An O atom (bonded to 1 In and 2 Ga at 1.84 to 2.09 Å) in amorphous InGaZnO4 of low density (4.75 g/cm³) (defect-free, quenched sample 7) was studied in HSE06 on r²SCAN geometries (remark: such values missed their lab check; a learned potential made the glass), where its ¹⁷O C_Q equals 4.54 MHz.

Within r²SCAN+rVV10, Y:Hf₀.₅Zr₀.₅O₂, tetragonal P42/nmc, 6.25% cation-site substitution with 1.56% compensating and 3.12% additional uncompensated O-site vacancies (fully relaxed Hf₁₅Zr₁₅Y₂O₆₁ supercell, one special quasi-random structure) is found to have an average Z*_Born(Y) of 4.01 e, an average Z*_Born(Hf) of 5.18 e, an average Z*_Born(Zr) of 5.25 e and an average Z*_Born(O) of -2.70 e.

the Σ17 (410)[001] symmetric tilt grain boundary in rutile SnO2 was studied in HSE06 (remark: from thin grains and few k-points, so it can be tenths of an eV off; the two grains' band edges are offset, which narrows the gap; a lower structure may exist; may depend on the cell's size), where its theoretical electronic band gap equals 2.03 eV, its highest filled level measured from the bulk valence band maximum equals 0.22 eV and its lowest unoccupied level minus the bulk CBM equals 0.03 eV.

Within rev-vdW-DF2//r²SCAN+rVV10, the reaction SiMe3(NMe2) → SiMe3* + NMe2* (dissociative adsorption) on α-Al₂O₃(0001) with no adsorbates (surface cell area 1.37 nm²) (remark: not checked against measurements) is found to have an adsorption energy prior to reaction, negative for binding of -2.14 eV, a reaction energy with the separated reactants as the zero of energy, to the product of -1.15 eV and an E_rxn at the most stable site found (product vs. separated reactants) of -1.20 eV.

Within PBEsol, the band of the Sb-H stretch of SbH2 bonded to Ge (2 modes per cell) at the reacting site after the step SbH3(g) → SbH2* + H* (at the two atoms of one dimer (bare Ge and bare Ge)) on Si(001)-2×1 with all other surface sites capped by H (2.4 nm² supercell) (remark: the product may have lower forms) is found to have a harmonic band position averaged over modes with intensities as weights of 1874 cm-1.

A Si atom (bonded to 3 Si at 2.30 to 2.34 Å; 0.0 Å from the defect's centre; 0.9 Å into the Si from the interface) at a Si dangling bond (backed by three Si, a centre of the Pb family) (charge 0; spin moment 1 μB; 0.9 Å into the Si from the interface) in a stack of SiO2 on Si(001) (model 3) was studied in HSE06 (remark: one small model of the interface), where its ground-state Si partial charge from intrinsic atomic orbitals equals -0.08 e.

4H-SiC (P63mc) with a substitutional Bi concentration of 3.0×10²¹/cm³ (6.25% of C lattice sites) (periodic array of neutral dopants, site beside 4 Si (hexagonal), at the undoped r2SCAN lattice, a competing form, moved to the site beside 4 Si (quasi-cubic), site symmetry 3m) was studied in r2SCAN (remark: not checked against measurements), where its relative energy ΔE with respect to the lowest-energy configuration of site symmetry 3m equals 0.21 eV, its average first-shell distance around bismuth equals 2.383 Å, its min. NN distance of Bi equals 2.348 Å, its maximum nearest-neighbour distance of Bi equals 2.394 Å and its displacement Δr of Bi relative to the host lattice site equals 0.00 Å.

Within PBEsol ΔSCF on r²SCAN+rVV10 geometries, an O atom (bonded to 3 Ga of the surface) of reacted O3 (split into O2 (on As and Ga) and O (on Ga)) on bare GaAs(110) (coverage 0.74 per nm²) (remark: not checked against measurements; other products may be lower) is found to have an O 1s binding energy shift relative to O bonded to O in gas-phase O₃ of -6.27 eV.

Within a collision-limit estimate on r²SCAN-D4//PBE0-D3(BJ), the gas-phase reaction [SrMe2]2 → 2 SrMe2 (remark: not checked against measurements) is found to have a log10 of an upper bound on the high-pressure rate constant in s⁻¹ at 200 °C of -6.1, a log10 of an upper bound on the high-pressure rate constant in s⁻¹ at 300 °C of -1.8 and a log10 of an upper bound on the high-pressure rate constant in s⁻¹ at 400 °C of 1.2.

the reaction Ru(EtCp)(dmpd)* → Ru(CH3C(CH)CHC(CH2)CH3)(EtCp)* + H* on Ru(0001) precovered with 1.3 (EtCp) per nm² (1.59 nm² cell, dmpd: 2,4-dimethylpentadienyl) was studied in harmonic transition-state theory on RPBE//rev-vdW-DF2 (remark: the barrier may be too high, as the path starts above the reactants' lowest state; may be too fast, as any rise to the separated fragments isn't counted; the reactant is unbound in this method, so this means little), where its lg(k_fwd/s⁻¹) at 200 °C equals -2.8, its lg(k_fwd/s⁻¹) at 300 °C equals -0.2 and its lg(k_fwd/s⁻¹) at 400 °C equals 1.7.

Within r²SCAN+rVV10, (cyclopentadienyl)tris(dimethylamido)hafnium adsorbed on Mo(110) (clean surface) (1.12 nm² surface unit cell) is found to have an adsorption energy of the intact molecule, negative when bound of -3.32 eV.

the aqueous oxidation of the Ge-Si bond of GeH2(OH)-SiH3 (a cluster model of SiGe) by H2O2 (3 further explicit waters, etchant at 1 mol/L, multistep oxidation) was studied in PBE0-D3(BJ)/SMD//B3LYP-D4 (remark: this method missed its lab check), where its G(reactant complex) − G(separated reactants) at 25 °C equals 18.0 kJ/mol, its G(TS1) − ΣG(isolated reactants) at 25 °C (Si–O bond formation and 2 H transfers) equals 75.6 kJ/mol, its relative Gibbs energy of the intermediate (bond unbroken, 25 °C, separated reactants = 0) equals 62.0 kJ/mol, its Gibbs energy of the second transition state relative to the separated reactants (Ge-O forms, Ge-Si breaks, O-O breaks and 2 H transfers, 25 °C) equals 88.1 kJ/mol and its G(product complex) − G(separated reactants) at 25 °C equals -415.7 kJ/mol.

H atom transfer from adsorbed CH₂OH to the Al-terminated Al₃Ti(110) surface, leaving CHOH* was studied in rev-vdW-DF2, where its length of the breaking C-H bond in the transition state equals 1.72 Å, its imaginary frequency of the transition state (magnitude, rigid slab) equals 726 cm-1, its net QTAIM charge on the adsorbate in the transition state equals -1.82 e and its zero-point energy contribution to the forward activation barrier equals -0.20 eV.

Within rev-vdW-DF2//r²SCAN+rVV10, the reaction H(g) → H(surface) on clean Ni(100) surface after uptake of 4.2 H atoms/nm² (surface unit cell of 0.96 nm²) (remark: r2SCAN+rVV10 missed its lab check; a rebuilt layer, which a real surface needn't reach; its electronic state is in doubt) is found to have an avg. reaction energy, zero to current coverage of -2.91 eV.

N on the Te site (NTe) in alpha-molybdenum(IV) telluride was studied in DD-RSH-CAM, where its nearest-neighbor N-Mo distance (charge state 0) equals 1.97 Å, its off-centre displacement of the N atom at charge 0 equals 0.96 Å, its nearest-neighbor N-Mo distance (charge state -1) equals 1.97 Å and its off-centre displacement of the N atom at charge -1 equals 0.93 Å.

an O vacancy in amorphous In-Ga-Zn oxide (In:Ga:Zn = 3:2:1) (174-atom sample no. 6) was studied in HSE06 (relaxed in HSE06) + transition-state theory with r²SCAN prefactors (remark: a learned potential made the glass; not checked against measurements), where its log10 D_eff [cm²/s] (T = 100 °C, EF = CBM, trapping at q = 0) equals -19.2, its log10 D_eff [cm²/s] (T = 200 °C, EF = CBM, trapping at q = 0) equals -15.0, its log10 D_eff [cm²/s] (T = 300 °C, EF = CBM, trapping at q = 0) equals -12.2 and its log10 D_eff [cm²/s] (T = 400 °C, EF = CBM, trapping at q = 0) equals -10.3.